Within RPBE on rescaled r2SCAN geometries, the Rh_Cu-O_i pair in cubic Cu (space group Fm-3m, No. 225) (supercell with 108 lattice sites) (remark: not checked against measurements) is found to have a binding energy E_b in the most energetically favorable arrangement identified (positive values indicate attraction) of 0.001 eV.

Within r2SCAN+rVV10, antipolar Pbca-HfO2 with 3.12% of the host cations replaced by barium and 1.56% of the oxygen sites left vacant to compensate (on a (111) polar-phase template at -3% epitaxial strain, in its own energetically favored orientation, one Hf31BaO63 quasirandom configuration) is found to have an effective number of nearest neighbors of Ba of 7.1, a mean bond distance of Ba to its bonded neighbours of 2.600 Å, an effective number of nearest neighbors of Hf of 6.7, a mean bond distance of Hf to its bonded neighbours of 2.110 Å, an effective number of nearest neighbors of O of 3.3 and a mean bond distance of O to its bonded neighbours of 2.110 Å.

A full inhibitor layer of pyridine (bound by pyridine → pyridine*) on amorphous SiO2 with 4.1 OH per nm² (1.45 nm² cell, 2.1 molecules per nm²) was studied in transition-state theory on r2SCAN+rVV10 (remark: this method missed its lab check on layers' densities and losses; one more molecule would fit; one patch of a glass that a learned potential made; the slab has a lower form; this layer may not form), where its log10 of the rate coefficient for molecular desorption in s⁻¹ at 150 °C equals 8.3, its log10 of the rate coefficient for molecular desorption in s⁻¹ at 250 °C equals 9.9, its log10 of the rate coefficient for molecular desorption in s⁻¹ at 350 °C equals 11.0 and its log10 of the rate coefficient for molecular desorption in s⁻¹ at 450 °C equals 11.8.

dissociative electron attachment to gas-phase SbH2 yielding SbH⁻ + H was studied in PBE0-D3(BJ)//ωB97X-D3(BJ) (remark: not checked against measurements), where its 0 K thermochemical limit for the reaction equals 1.32 eV.

the gas-phase reaction GaMe(OMe)2 → GaMe(OMe) + OMe was studied in a collision-limit estimate on PBE0-D3(BJ) (remark: not checked against measurements), where its log10 of an upper bound on the high-pressure rate constant in s⁻¹ at 200 °C equals -20.2, its log10 of an upper bound on the high-pressure rate constant in s⁻¹ at 300 °C equals -13.3 and its log10 of an upper bound on the high-pressure rate constant in s⁻¹ at 400 °C equals -8.5.

Within r2SCAN+rVV10, the reaction C3H9Si* + H2 → C3H10Si + H* at a full inhibitor layer of (diethylamino)trimethylsilane (bound by SiMe3(NEt2) + H* → SiC3H9* + C4H11N; 2.7 per nm²) on amorphous Al2O3 with 7.2 OH per nm² (1.11 nm² cell) (remark: this method missed its lab check on layers' densities and losses; one patch of a glass that a learned potential made; the slab has a lower form) is found to have an E_TS − E_IS, with the adsorbed state as initial state (IS) of 2.19 eV, a ΔE‡ relative to the separated reactants of 2.14 eV, a reaction energy with the products still adsorbed, referenced to the separated reactants of 1.06 eV, an energy of the separated products relative to the separated reactants of 1.42 eV and an E_des of the gaseous product of 0.36 eV.

the gas-phase reaction SiH4 + HF → SiH3F + H2 was studied in CCSD(T)//PBE0-D3(BJ) (remark: not checked against measurements; the barrier from the reactants' complex may be much higher), where its one-step barrier height in enthalpy at 298 K with respect to the free reactants equals 141.1 kJ/mol.

wurtzite ZnO doped with 25% Cd on the cation sites ((0001) thin film under +1% biaxial strain, one quasirandom Zn36Cd12O48 supercell, monodomain state) was studied in DFT-r2SCAN (remark: not checked against measurements), where its stiffness coefficient C11 equals 184 GPa, its stiffness coefficient C12 equals 117 GPa, its stiffness coefficient C13 equals 104 GPa, its stiffness coefficient C33 equals 165 GPa and its stiffness coefficient C44 equals 34 GPa.